pyrochlore iridate Y2Ir2O7 / DFT-PBEsol / formation energy per atom: -2.16 eV/atom
hexagonal yttrium aluminum antimonide (Y6AlSb2) (space group #189) / DFT-HSE06 (remark: doubtful: it includes the strain energy of another functional's geometry) / formation energy per atom: -0.77 eV/atom
CuPt-ordered Ga2PAs (space group #160) / DFT (LDA) / formation energy per atom: -0.34 eV/atom
hexagonal calcium silver gold arsenide (Ca2AgAuAs2) (space group #187) / DFT-PBEsol / formation energy per atom: -0.82 eV/atom